First-principles data

Crystal  Space group  Method  Result  experimental value
Mn3Co2  P4132  r²SCAN  magnetization M 2.12 μB/atom  -
Cs2Mg3Te4  Ibam  r2SCAN+rVV10  cell volume per atom 37.4 A^3/atom  -
cubic nickel disilicide  Fm-3m  r²SCAN  theoretical density 4.89 g/cm^3; E_hull (compound itself excluded from the hull) -30 meV atom⁻¹; E_coh 5.01 eV/atom; N(EF) 0.27 per eV per atom  density = 4.89 g/cm³ (cubic)
hexagonal Li2Fe12P7  P-6  r²SCAN  cell volume per atom 12.0 A^3/atom  -